Calculated properties

r2SCAN on HSE06 geometries predicts that Ca on Al's site next to Ga on Al's site in wurtzite AlN (P63mc) (charge +1, spin 1, about C1 symmetry, nucleus: Al with 4 N at 1.85 to 1.90 Å, 1.9 Å from the atom with the most spin) (remark: the isotropic part lacks core polarization) has a ²⁷Al Fermi contact coupling A_iso of -13.4 MHz and a ²⁷Al anisotropic hyperfine constant b (A∥ = a + 2b) of 0.29 MHz.